Within transition-state theory on ωB97M-V//r²SCAN+rVV10 with a CCSD(T) cluster correction, the reaction SiHCl(g) + H* → SiH2Cl* (insertion in a surface bond) at a surface Si atom at a step's edge on H-covered Si(001)-2×1 with unrebonded SB steps (4.73 nm² cell) (remark: not checked against measurements) is found to have a log rate (base 10, s⁻¹ per free site) with the gas at 1 Torr as the initial state, at 400 °C of 3.4, a log rate (base 10, s⁻¹ per free site) with the gas at 1 Torr as the initial state, at 600 °C of 2.9, a log rate (base 10, s⁻¹ per free site) with the gas at 1 Torr as the initial state, at 800 °C of 2.7, a log rate (base 10, s⁻¹ per free site) with the gas at 1 Torr as the initial state, at 1000 °C of 2.6, a log10 of the surface reaction rate constant in s⁻¹, starting from the adsorbed state, at 400 °C of 10.9 and a log10 of the surface reaction rate constant in s⁻¹, starting from the adsorbed state, at 600 °C of 11.3.

The etch step (*NH)2(*O)SiF + HF(g) → (*NH)(*O)SiF2···*NH2 (HF adding across the Si-N back bond; NH in place of two of the site's O neighbours) on hydroxylated α-cristobalite SiO₂(101) with 4.9 single silanols per nm² (in-plane supercell area: 1.63 nm2) was studied in transition-state theory on r²SCAN+rVV10 (remark: this method missed its lab check on barriers; a lower path may exist), where its lg(r/s⁻¹) per free surface site at 25 °C, starting from the gas at a pressure of 1 Torr equals -2.8, its lg(r/s⁻¹) per free surface site at 250 °C, starting from the gas at a pressure of 1 Torr equals -0.7, its lg(r/s⁻¹) per free surface site at 600 °C, starting from the gas at a pressure of 1 Torr equals 0.5, its log10 of the surface reaction rate constant in s⁻¹ at 25 °C, from the adsorbed state equals -2.0, its log10 of the surface reaction rate constant in s⁻¹ at 250 °C, from the adsorbed state equals 4.4 and its log10 of the surface reaction rate constant in s⁻¹ at 600 °C, from the adsorbed state equals 7.8.